Simulation summary

[HSE06] cubic RuPbO3 (space group Pm-3m, no. 221), using the BaRuO3 cell parameters: largest local spin magnetic moment μ_spin = 1.381 μB
[r2SCAN] monoclinic NiCuAsO4 (space group P2_1/c, no. 14): largest local spin magnetic moment μ_spin = 1.670 μB
[PBE] monoclinic Zn9Au4V (space group C2/m, no. 12): largest local spin magnetic moment μ_spin = 1.400 μB
[LDA] rhombohedral NiO8ICl (space group R3, no. 146): largest local spin magnetic moment μ_spin = 1.544 μB